First-principles data

formula & symmetry & case & functional & result \\
\hline
Ti3CrC4 & R-3m & neutral carbon vacancy (next to 3 Cr and 3 Ti), supercell size: 32 atoms & HISS & density of states within about 0.4 eV of the Fermi energy 0.162 states/eV per atom; spin polarization ratio near the Fermi energy 33.62 %; net spin magnetisation per cell 8.725 Bohr magnetons; largest local spin magnetic moment μ_spin 2.448 Bohr magnetons \\
Ti2C & I41/amd & - & vdW-DF3-opt1 & density of states within about 0.4 eV of the Fermi energy 0.543 states/eV per atom \\
Hf2CoAl8 & Cmmm & substitutional tin impurity at the aluminum site (site 1 of 3), 1-in-24 replacement & r2SCAN meta-GGA & density of states within about 0.4 eV of the Fermi energy 0.351 states/eV per atom \\
Sr2Au & Pnnm & neutral native strontium interstitial, supercell size: 24 atoms & DFT (PBEsol) & density of states within about 0.4 eV of the Fermi energy 0.736 states/eV per atom \\
Hf2Ge & I4/mcm & Re substituting for Hf, 1 in 16 & DFT (PBEsol) & density of states within about 0.4 eV of the Fermi energy 0.441 states/eV per atom \\
Pd2Te2SeS & P2_1 & - & DFT-LDA & density of states within about 0.4 eV of the Fermi energy 0.435 states/eV per atom \\
BaSr4La & Amm2 & - & r2SCAN meta-GGA & density of states within about 0.4 eV of the Fermi energy 1.680 states/eV per atom \\
Sc4S & R-3m & substitutional selenium impurity at the sulfur site, 1-in-7 replacement & DFT-LDA & density of states within about 0.4 eV of the Fermi energy 1.415 states/eV per atom \\
La2Zn2Al3 & Cmcm & substitutional yttrium impurity at the lanthanum site (12-fold site), 25% Y-doped & DFT-LDA & density of states within about 0.4 eV of the Fermi energy 0.568 states/eV per atom \\
Ca2Pd9Bi & P4/mmm & substitutional zinc impurity at the palladium site (site 1 of 4), 1-in-18 replacement & MS-B86bl & density of states within about 0.4 eV of the Fermi energy 0.616 states/eV per atom \\
B2 NiMn & - & substitutional tantalum impurity at the nickel site, 1-in-16 replacement & r2SCAN meta-GGA & density of states within about 0.4 eV of the Fermi energy 0.442 states/eV per atom; spin polarization ratio near the Fermi energy -24.68 %; net spin magnetisation per cell 72.85 Bohr magnetons; largest local spin magnetic moment μ_spin 3.861 Bohr magnetons \\
Mg3RhPd2Ga3 & P-62m & - & r²SCAN+SOC & density of states within about 0.4 eV of the Fermi energy 0.390 states/eV per atom \\